Calculated properties

Within PBEsol, rhombohedral GeN₂Zn in No. 160 (under -0.8% of biaxial strain in the (0001) plane (on the ordered crystal's own axes)) is found to have a cell parameter a of 3.158 Å and a cell parameter along the c axis of 15.81 Å.